Crystal & Symmetry & Method & Remark & Result \\
\hline
Cu4AsO8 & R3m & r2SCAN & - & largest atomic moment 0.96 μB; magnetisation 0.00 T; lead of parallel spins over the best other order -20 meV per magnetic atom \\
Sm₇Hg₆Si₂ & Cmmm & r2SCAN & 4f moments left out; the magnetic order is undecided & largest atomic moment 0.16 μB; magnetisation 0.03 T; size of the spin polarisation at Fermi level 23 %; lead of parallel spins over the best other order 0.0 meV per magnetic atom \\